Computed values

BaPt2Sb2 (P4/nmm) / DFT (r2SCAN) / atomic volume: 24 Å³/atom